formula; symmetry; case; theory; result
Fe4Co2Pt5Ni5; Amm2; -; r2SCAN; "lattice constant a 3.741 Å; lattice constant b 7.503 Å; lattice constant c 14.38 Å"
orthorhombic Bi3 In1 S6; Cmc2₁; -; r2SCAN; "lattice constant a 11.13 Å; lattice constant b 13.78 Å; lattice constant c 6.684 Å"
ZrTiSe4; P2/m; Cl substituting for Se (next to 1 Ti and 2 Zr), 1 in 16; r²SCAN+D3(BJ); "lattice constant a 6.116 Å; lattice constant b 3.655 Å; lattice constant c 6.344 Å; mean distance from the doped site to its 3 nearest neighbours 2.677 Å; change in volume per atom -0.175 %"
Ti3Co; Cmcm; Pd substituting for Co, 1 in 6; r2SCAN; "lattice constant a 2.909 Å; lattice constant b 10.08 Å; lattice constant c 8.484 Å; mean distance from the doped site to its 6 nearest neighbours 2.554 Å; change in volume per atom 1.578 %"
InSiTe3; P-31m; Be substituting for Si, 1 in 6; r²SCAN+D3(BJ); "lattice constant a 7.052 Å; lattice constant c 7.084 Å; mean distance from the doped site to its 4 nearest neighbours 2.348 Å; change in volume per atom -2.477 %"
AgTeO3; P21/m; -; r2SCAN; "lattice constant a 5.485 Å; lattice constant b 7.414 Å; lattice constant c 6.939 Å; β of the conventional cell 101.4 °"
cubic Fe1 Ir1 Ru1 Si1; F4̄3m; -; r2SCAN; "lattice constant a 5.911 Å; density 12.13 g/cm³; mean distance to the nearest neighbour 2.559 Å; shortest distance between two atoms 2.559 Å"
monoclinic Ni1 Pd1 Sn4; P2₁/c; -; r2SCAN; "lattice constant a 7.017 Å; lattice constant b 7.033 Å; lattice constant c 5.144 Å; density 8.373 g/cm³; mean distance to the nearest neighbour 2.627 Å; β of the conventional cell 90.65 °"